Task: estimate the HSE result for substitutional Mg on an Ga site with added H near the amorphous SiO₂/amorphous InGaZnO₄ interface (2.7 Å into the amorphous InGaZnO4 from interface 1) (remark: one site in one model; shallow levels aren't counted).
Answer: energetically favored charge state with the Fermi level at the top of the valence band of amorphous InGaZnO₄ 2 e and stable charge state at the CBM of amorphous InGaZnO₄ 0.00 e